DFT results

Crystal; System; Functional; Remark; Solute segregation energy to the energetically preferred site from a substitutional site in bulk TiSi2 (negative if bound) [eV]
Si-for-Ti substitution at the (131) twin interface in TiSi2 with the C54 structure; one antisite atom per 0.73 nm², with a the shortest axis and c the longest; GGA-PBEsol; not checked against measurements; -1.17